Computed values

compound & case & theory & remark & result \\
\hline
intermediate of the gas-phase ligand exchange Ti(N(CH3)2)2Cl2 + BH3 → TiH(N(CH3)2)Cl2 + BH2N(CH3)2 & spin singlet, original and newly formed bonds coexisting & PW6B95-D3(BJ)//ωB97X-D3(BJ) & not checked against measurements & ΔH(298 K) relative to separated reactants -175.2 kJ mol⁻¹ \\
solid Ti2(dmap)2(OiPr)6 & hypothetical molecular solid isotypic with the zirconium analogue, ordered approximant of a disordered crystal, P-1, Z(primitive) = 2 & rev-vdW-DF2 & - & average titanium–oxygen bond length 1.980 Å; average titanium–nitrogen bond length 2.697 Å; mean bridged Ti···Ti interatomic distance 3.036 Å; closest intermolecular H···H contact 2.07 Å; shortest intermolecular C···H distance 2.78 Å; closest intermolecular C···C contact 3.57 Å \\